Calculated properties

GaY7N8 [No. 187] was studied in PET-OMAD-S (machine-learned potential), where its atomic volume equals 16 Å^3/atom. Within PBEsol, ZnCdSSe [No. 25] (+2.25% biaxial strain in the (100) plane) is found to have an atomic volume of 24 Å^3/atom. Within MS2, Sn4Si3C [P3m1] is found to have an atomic volume of 25 Å^3/atom. Within PET-OMAD-S (machine-learned potential), AgNa2AsI6 [No. 225] (at 2 GPa) is found to have an atomic volume of 35 Å^3/atom. Within r2SCAN+rVV10, MnPS4 [No. 12] is found to have an atomic volume of 21 Å^3/atom. Within PBE, FeMnBi2O6 [No. 146] is found to have an atomic volume of 12 Å^3/atom. SrCu2O3 [Cmmm] (-3% biaxial strain in the (001) plane) was studied in SevenNet-l3i5 (machine-learned potential), where its atomic volume equals 13 Å^3/atom. Within SevenNet-0 (machine-learned potential), AlTi4SiC2 [No. 6] (at 20 GPa) is found to have an atomic volume of 12 Å^3/atom.